[RPA@PBEsol//r2SCAN+rVV10] NH₃ adsorbate on dimerized Si₀.₅Ge₀.₅(100), 2×1 reconstruction, every dimer atom carrying exactly one Cl, coverage 0.82 per nm², intact (remark: not checked against measurements; one random arrangement of the alloy): adsorption energy (negative if bound) = -0.35 eV
[r2SCAN+rVV10] C2H2 adsorbed on amorphous SiO2 with 4.1 OH per nm², coverage 0.69 per nm², intact (remark: this method missed its lab check; one small patch, and a learned potential made the glass; the surface is metastable, as it has a lower form; at best metastable, as a reacted form is lower in r2SCAN+rVV10): adsorption energy (negative if bound) = -0.47 eV
[ωB97M-V//r2SCAN+rVV10] CF₃ adsorbed at the fluorinated (-111) face of monoclinic HfO₂, 18.3 F per square nanometre, coverage 0.76 per nm², intact (remark: not checked against measurements; the surface is metastable, as it has a lower form): adsorption energy (negative if bound) = -0.29 eV
[RPBE//rev-vdW-DF2] NH₃ on (CH₃)₃CN-precovered Mo(110) (1.7 (CH₃)₃CN/nm²), 1.75 nm² cell (remark: the same calculation in rev-vdW-DF2 missed its lab check on clean surfaces): adsorption energy E_ads (negative = bound) = -0.63 eV
[HSE06-D3//r2SCAN+rVV10] H₂ on a Ge(100)-(2×1) slab whose dimer atoms each carry one Cl, coverage 0.78 per nm², intact (remark: not checked against measurements): adsorption energy (negative if bound) = -0.06 eV
[optB88-vdW//rev-vdW-DF2] NH₃ on a tetragonal MoSi₂(110) surface terminated by both Mo and Si atoms (remark: the same calculation in rev-vdW-DF2 missed its lab check): adsorption energy E_ads (negative = bound) = -1.19 eV
[HSE06-D3//r2SCAN+rVV10] H2O adsorbed on InP(100)-(2×2), ending in P dimers with one H each, coverage 0.72 per nm², intact (remark: not checked against measurements): adsorption energy (negative if bound) = -0.39 eV
[r2SCAN+rVV10] AlMe3 adsorbed on bare rutile TiO2(110), coverage 0.87 per nm², intact (remark: not checked against measurements; partly dissociated, with a bond stretched by over 18%; depends on the slab's thickness; counts from the monomer, though the vapour can be largely dimers; at best metastable, as a reacted form is lower in r2SCAN+rVV10): adsorption energy (negative if bound) = -1.56 eV
[rev-vdW-DF2//r2SCAN+rVV10] Mo(C₆H₆)₂ on the fully Si–OH terminated 4H-SiC(0001) surface, coverage 1.02 per nm², intact (remark: not checked against measurements; the gap nearly closes, so it's sensitive to the cell and method; an idealized termination): adsorption energy (negative if bound) = -0.47 eV
[RPBE-D3//r2SCAN+rVV10] GeCl₄ precursor or reactant on a fluorinated α-Al₂O₃(0001) surface with 15.3 bridging fluorine atoms per nm², coverage 0.73 per nm², intact (remark: not checked against measurements): adsorption energy (negative if bound) = -0.35 eV
[ωB97M-V//r2SCAN+rVV10] SiCl4 adsorbed on Si(100)-(2×1), with one Br on each dimer atom, coverage 0.85 per nm², intact (remark: not checked against measurements): adsorption energy (negative if bound) = -0.35 eV
[RPBE//rev-vdW-DF2] Ru(cymene)(chd) adsorbed on Ru(0001) precovered with 3.8 NH per nm², 1.59 nm² cell, chd: 1,3-cyclohexadiene, cymene: p-cymene (remark: the same calculation in rev-vdW-DF2 missed its lab check on clean surfaces): adsorption energy E_ads (negative = bound) = 0.47 eV